Simulation summary

compound	space group	functional	result	expt.
Ba2BN2H3	P3m1, No. 156	HSE06 hybrid DFT	computed direct band gap 4.08 eV	-
Li2CoGeO4	Pc, No. 7	HSE06 hybrid DFT	HSE06 band gap 3.98 eV	-
CsCr5Te8	C2/m	r2SCAN meta-GGA	crystallographic density D_x 5.94 g cm⁻³; decomposition energy (negative if stable) -15 meV per atom; E_coh 3.18 eV per atom; density of states at the Fermi energy 0.19 per eV per atom	-
RbAuO2	Cmcm, No. 63	r2SCAN meta-GGA	crystallographic density D_x 5.87 g cm⁻³; decomposition energy (negative if stable) 39 meV per atom; E_coh 3.28 eV per atom	density = 6.2 g/cm³ (KCuO2 type, X-ray diffraction)